Simulation summary

1. AlNbBi2Cl2 in P2/m: PBE+D3(BJ) density of states within about 0.2 eV of the Fermi level 0.644 states/eV per atom
2. MnP-type nickel monogermanide, -2.4% (100) biaxial strain: LAK density of states within about 0.2 eV of the Fermi level 0.279 states/eV per atom
3. Ti2InN in P63/mmc: DFT (r2SCAN) density of states within about 0.2 eV of the Fermi level 0.542 states/eV per atom
4. Ti2CN in R-3m, pressurized to 2.5 GPa: r²SCAN+rVV10 density of states within about 0.2 eV of the Fermi level 0.314 states/eV per atom, mean Fermi velocity 6.332 10⁵ m/s